In-Zn-O in the amorphous phase (In:Zn at. ratio 1:2), O atom (bonded to 4 Zn; 2.92 Å from the defect) at interstitial H (charge -1; as H on metal; nearest metals Zn at 1.6 Å, In at 2.2 Å, Zn at 2.4 Å, In at 3.1 Å and Zn at 3.1 Å) / HSE06 on r²SCAN geometries (remark: such values missed their lab check; a learned potential made the glass; usually not the lowest form at this charge) / quadrupole coupling C_Q of ¹⁷O -1.59 MHz